Computed values

Task: estimate the DFT-r2SCAN result for AlU (Pmma).
Answer: net magnetization 0.0 Bohr magnetons per atom